Calculated properties

Compound, Space group, measured, Theory, Result
Be2 Ca1 N2, "I4/mcm, No. 140", -, r²SCAN, strongest Raman line 272 cm-1; strongest Raman line percent of area 34; strongest Raman line efficiency 30 ×10⁻⁹ per cm per sr; total Raman efficiency 89 ×10⁻⁹ per cm per sr; mean electronic permittivity 4.77
Ba1 La4 O13 Si3, "P6₃, No. 173", -, r²SCAN, strongest Raman line 381 cm-1; strongest Raman line percent of area 16; strongest Raman line efficiency 48 ×10⁻⁹ per cm per sr; total Raman efficiency 290 ×10⁻⁹ per cm per sr; mean electronic permittivity 3.53
O6 P2 Pd1, "Pmna, No. 53", -, r²SCAN, strongest Raman line 407 cm-1; strongest Raman line percent of area 28; strongest Raman line efficiency 150 ×10⁻⁹ per cm per sr; total Raman efficiency 550 ×10⁻⁹ per cm per sr; mean electronic permittivity 3.03
Al1 In1 Se4 Zn1, "I4̄, No. 82", -, r²SCAN+rVV10 and r²SCAN, strongest Raman line 140 cm-1; strongest Raman line percent of area 58; strongest Raman line efficiency 3300 ×10⁻⁹ per cm per sr; total Raman efficiency 5700 ×10⁻⁹ per cm per sr; mean electronic permittivity 6.34
ferroelectric lithium metaniobate, "R3c, No. 161", "electronic permittivity 4.5 (single crystal, at 1060 nm, square of refractive index at 1.06 um)", r²SCAN, strongest Raman line 629 cm-1; strongest Raman line percent of area 21; strongest Raman line efficiency 1100 ×10⁻⁹ per cm per sr; total Raman efficiency 5400 ×10⁻⁹ per cm per sr; mean electronic permittivity 4.90
silver tetrathioarsenate, "I4̄2m, No. 121", -, r²SCAN, strongest Raman line 341 cm-1; strongest Raman line percent of area 68; strongest Raman line efficiency 61000 ×10⁻⁹ per cm per sr; total Raman efficiency 90000 ×10⁻⁹ per cm per sr; mean electronic permittivity 8.03
wurtzite indium monophosphide, -, "InP (cubic, F-43m): electronic permittivity 9.61", r²SCAN+rVV10 and r²SCAN, strongest Raman line 302 cm-1; strongest Raman line percent of area 62; strongest Raman line efficiency 300 ×10⁻⁹ per cm per sr; total Raman efficiency 480 ×10⁻⁹ per cm per sr; mean electronic permittivity 9.27
CdBeSe2, Pna21, -, r²SCAN, strongest Raman line 172 cm-1; strongest Raman line percent of area 24; strongest Raman line efficiency 310 ×10⁻⁹ per cm per sr; total Raman efficiency 1300 ×10⁻⁹ per cm per sr; mean electronic permittivity 6.08
BaGa2SiSe6, P1, -, r²SCAN+rVV10 and r²SCAN, strongest Raman line 190 cm-1; strongest Raman line percent of area 36; strongest Raman line efficiency 2200 ×10⁻⁹ per cm per sr; total Raman efficiency 6200 ×10⁻⁹ per cm per sr; mean electronic permittivity 6.23
PbB4O7, Pmn21, -, r²SCAN, strongest Raman line 104 cm-1; strongest Raman line percent of area 33; strongest Raman line efficiency 33 ×10⁻⁹ per cm per sr; total Raman efficiency 100 ×10⁻⁹ per cm per sr; mean electronic permittivity 3.70
Ag1 O13 P4 Ta1, "P2₁2₁2₁, No. 19", -, r²SCAN, strongest Raman line 1336 cm-1; strongest Raman line percent of area 40; strongest Raman line efficiency 370 ×10⁻⁹ per cm per sr; total Raman efficiency 940 ×10⁻⁹ per cm per sr; mean electronic permittivity 3.02
AgAlP2S6, C2, -, r²SCAN+rVV10 and r²SCAN, strongest Raman line 377 cm-1; strongest Raman line percent of area 50; strongest Raman line efficiency 3200 ×10⁻⁹ per cm per sr; total Raman efficiency 6500 ×10⁻⁹ per cm per sr; mean electronic permittivity 6.07
B2 F1 La1 O4, "Pbca, No. 61", -, r²SCAN, strongest Raman line 398 cm-1; strongest Raman line percent of area 10; strongest Raman line efficiency 16 ×10⁻⁹ per cm per sr; total Raman efficiency 160 ×10⁻⁹ per cm per sr; mean electronic permittivity 2.95
O8 Sr6 Zr1, "Fm3̄m, No. 225", -, r²SCAN, strongest Raman line 324 cm-1; strongest Raman line percent of area 57; strongest Raman line efficiency 20 ×10⁻⁹ per cm per sr; total Raman efficiency 34 ×10⁻⁹ per cm per sr; mean electronic permittivity 3.39
Ga1 O1 Sb1 Sr1, "P6₃mc, No. 186", -, r²SCAN, strongest Raman line 196 cm-1; strongest Raman line percent of area 47; strongest Raman line efficiency 1300 ×10⁻⁹ per cm per sr; total Raman efficiency 2700 ×10⁻⁹ per cm per sr; mean electronic permittivity 8.09
Zn2SnSiP4, I-4, -, r²SCAN, strongest Raman line 320 cm-1; strongest Raman line percent of area 43; strongest Raman line efficiency 3300 ×10⁻⁹ per cm per sr; total Raman efficiency 7700 ×10⁻⁹ per cm per sr; mean electronic permittivity 9.99
Zn3GaRhO6, R3m, -, r²SCAN, strongest Raman line 468 cm-1; strongest Raman line percent of area 33; strongest Raman line efficiency 110 ×10⁻⁹ per cm per sr; total Raman efficiency 340 ×10⁻⁹ per cm per sr; mean electronic permittivity 5.05
calcium chromate(VI), "I4₁/amd, No. 141", -, r²SCAN, strongest Raman line 938 cm-1; strongest Raman line percent of area 37; strongest Raman line efficiency 390 ×10⁻⁹ per cm per sr; total Raman efficiency 1000 ×10⁻⁹ per cm per sr; mean electronic permittivity 3.41
Al1 La3 O6, "Cmc2₁, No. 36", -, r²SCAN, strongest Raman line 360 cm-1; strongest Raman line percent of area 12; strongest Raman line efficiency 43 ×10⁻⁹ per cm per sr; total Raman efficiency 350 ×10⁻⁹ per cm per sr; mean electronic permittivity 3.89
Al1 Ga1 Mg1 Se4, "I4̄, No. 82", -, r²SCAN+rVV10 and r²SCAN, strongest Raman line 134 cm-1; strongest Raman line percent of area 51; strongest Raman line efficiency 1400 ×10⁻⁹ per cm per sr; total Raman efficiency 2700 ×10⁻⁹ per cm per sr; mean electronic permittivity 5.47
ordered BeSe₀.₅S₀.₅, "P4̄m2, No. 115", -, r²SCAN, strongest Raman line 528 cm-1; strongest Raman line percent of area 47; strongest Raman line efficiency 110 ×10⁻⁹ per cm per sr; total Raman efficiency 230 ×10⁻⁹ per cm per sr; mean electronic permittivity 5.27
Fe1 Nb2 Ni1 Sn2, "I4̄2d, No. 122", -, r²SCAN, strongest Raman line 206 cm-1; strongest Raman line percent of area 38; strongest Raman line efficiency 10000 ×10⁻⁹ per cm per sr; total Raman efficiency 27000 ×10⁻⁹ per cm per sr; mean electronic permittivity 24.25
ordered Mg₀.₅Cd₀.₅Se, "I4̄2d, No. 122", -, r²SCAN+rVV10 and r²SCAN, strongest Raman line 71 cm-1; strongest Raman line percent of area 53; strongest Raman line efficiency 220 ×10⁻⁹ per cm per sr; total Raman efficiency 410 ×10⁻⁹ per cm per sr; mean electronic permittivity 5.15
Ir1 Sn1 V1, "F4̄3m, No. 216", -, r²SCAN, strongest Raman line 195 cm-1; strongest Raman line percent of area 76; strongest Raman line efficiency 15000 ×10⁻⁹ per cm per sr; total Raman efficiency 20000 ×10⁻⁹ per cm per sr; mean electronic permittivity 27.54
zinc monoxide, "P3m1, No. 156", "ZnO (2H, P63mc): electronic permittivity 3.72", r²SCAN, strongest Raman line 81 cm-1; strongest Raman line percent of area 44; strongest Raman line efficiency 25 ×10⁻⁹ per cm per sr; total Raman efficiency 58 ×10⁻⁹ per cm per sr; mean electronic permittivity 4.42
ordered Mg₀.₅Cd₀.₅O, "R3m, No. 160", -, r²SCAN, strongest Raman line 88 cm-1; strongest Raman line percent of area 58; strongest Raman line efficiency 280 ×10⁻⁹ per cm per sr; total Raman efficiency 470 ×10⁻⁹ per cm per sr; mean electronic permittivity 3.99
Zr2TiNi4Sb4, I-42m, -, r²SCAN, strongest Raman line 222 cm-1; strongest Raman line percent of area 39; strongest Raman line efficiency 3600 ×10⁻⁹ per cm per sr; total Raman efficiency 9400 ×10⁻⁹ per cm per sr; mean electronic permittivity 18.84
magnesium dimolybdate, "P2₁/c, No. 14", -, r²SCAN, strongest Raman line 996 cm-1; strongest Raman line percent of area 17; strongest Raman line efficiency 130 ×10⁻⁹ per cm per sr; total Raman efficiency 730 ×10⁻⁹ per cm per sr; mean electronic permittivity 3.01
Al2 S2 Se2 Zn1, "C2, No. 5", -, r²SCAN, strongest Raman line 146 cm-1; strongest Raman line percent of area 37; strongest Raman line efficiency 440 ×10⁻⁹ per cm per sr; total Raman efficiency 1200 ×10⁻⁹ per cm per sr; mean electronic permittivity 5.18
Cr1 Cu2 S4, "I4̄2m, No. 121", -, r²SCAN+rVV10 and r²SCAN, strongest Raman line 427 cm-1; strongest Raman line percent of area 49; strongest Raman line efficiency 12000 ×10⁻⁹ per cm per sr; total Raman efficiency 24000 ×10⁻⁹ per cm per sr; mean electronic permittivity 8.98
NiAs-type MnSb, P63/mmc, -, r²SCAN, strongest Raman line 113 cm-1
LiZnP, F-43m, -, r²SCAN, strongest Raman line 377 cm-1; strongest Raman line percent of area 70; strongest Raman line efficiency 660 ×10⁻⁹ per cm per sr; total Raman efficiency 950 ×10⁻⁹ per cm per sr; mean electronic permittivity 8.75